crystal; space group; functional; remark; result
Cu2CdGeTe3Se; Cm; HSE06 + SOC; -; "intrinsic carrier density at 300 K 1.9e+14 cm^-3; intrinsic carrier density at 600 K 1e+17 cm^-3; intrinsic carrier density at 900 K 1.2e+18 cm^-3"
CuAuAl2Te4; I-4; HSE06 + SOC; -; intrinsic carrier density at 900 K 8.6e+14 cm^-3
Ba2Pd(PO4)2; C2/m; r²SCAN + SOC; The holes are so heavy that they may hop rather than move in bands, which the calculation assumes; intrinsic carrier density at 900 K 9.3e+15 cm^-3
HgGa4P4Se; R3m; r²SCAN + SOC; The undoped crystal's own electrons and holes change the coefficient by 10 μV/K or more up to 10¹⁸ per cm³ at 900 K, and the second set's often at heavier doping and lower temperature too. Those values hang on the gap, and on giving electrons and holes the same relaxation time. r2SCAN usually makes a gap too narrow. HSE06 gives these bands a gap of 1.53 eV; "intrinsic carrier density at 600 K 4.3e+14 cm^-3; intrinsic carrier density at 900 K 4.3e+16 cm^-3"
CaYCuS3; Cmcm; r²SCAN + SOC; -; intrinsic carrier density at 900 K 1.2e+16 cm^-3
PbS (lead sulfide); Pnma; HSE06 + SOC; -; "intrinsic carrier density at 600 K 1.3e+14 cm^-3; intrinsic carrier density at 900 K 2.4e+16 cm^-3"
Ti3GaC2 MAX phase; -; r²SCAN + SOC; The undoped crystal's own electrons and holes change the coefficient by 10 μV/K or more up to 10²¹ per cm³ at 300 K, up to 10²¹ at 600 K and up to 10²¹ at 900 K, and the second set's often at heavier doping and lower temperature too. Those values hang on the overlap, and on giving electrons and holes the same relaxation time. r2SCAN can close a real gap. HSE06 gives these bands no gap; "intrinsic carrier density at 300 K 7.8e+21 cm^-3; intrinsic carrier density at 600 K 7.8e+21 cm^-3; intrinsic carrier density at 900 K 7.8e+21 cm^-3"
SrAs; P-62m; HSE06 + SOC; -; "intrinsic carrier density at 300 K 2e+14 cm^-3; intrinsic carrier density at 600 K 1.3e+17 cm^-3; intrinsic carrier density at 900 K 1.6e+18 cm^-3"
Li2AgSn2; I4_1/amd; r²SCAN + SOC; The undoped crystal's own electrons and holes change the coefficient by 10 μV/K or more up to 10²¹ per cm³ at 300 K, up to 10²¹ at 600 K and up to 10²¹ at 900 K, and the second set's often at heavier doping and lower temperature too. Those values hang on the overlap, and on giving electrons and holes the same relaxation time. r2SCAN can close a real gap; "intrinsic carrier density at 300 K 4.2e+21 cm^-3; intrinsic carrier density at 600 K 4.2e+21 cm^-3; intrinsic carrier density at 900 K 4.2e+21 cm^-3"
TlHoSe2; R-3m; r²SCAN + SOC; -; intrinsic carrier density at 900 K 2.2e+16 cm^-3
K2GeAs2; Ibam; r²SCAN + SOC; The undoped crystal's own electrons and holes change the coefficient by 10 μV/K or more up to 10¹⁸ per cm³ at 900 K, and the second set's often at heavier doping and lower temperature too. Those values hang on the gap, and on giving electrons and holes the same relaxation time. r2SCAN usually makes a gap too narrow. HSE06 gives these bands a gap of 1.58 eV; "intrinsic carrier density at 600 K 4.4e+15 cm^-3; intrinsic carrier density at 900 K 3.5e+17 cm^-3"
ordered Mg0.25Cd0.75Te; I-42m; r²SCAN + SOC; -; intrinsic carrier density at 900 K 3.1e+15 cm^-3